Computed values

spinel Li2ZnMn3O8 by r²SCAN+U => energy separation between the spin-up and spin-down valence band maxima 0.46 eV, fully spin-polarised energy range at the bottom of the conduction band 0.82 eV
NiCo2Mn3(PO4)6 in P1, triclinic by r²SCAN+U => energy separation between the spin-up and spin-down valence band maxima 0.02 eV, fully spin-polarised energy range at the bottom of the conduction band 0.99 eV
Tl3CrPu2Se6 in C2/m, monoclinic by r²SCAN+rVV10 => energy separation between the spin-up and spin-down valence band maxima 0.31 eV, fully spin-polarised energy range at the bottom of the conduction band 1.00 eV
NiNb2O6 in P-1 by r²SCAN+U => energy separation between the spin-up and spin-down valence band maxima 0.17 eV, fully spin-polarised energy range at the bottom of the conduction band 0.16 eV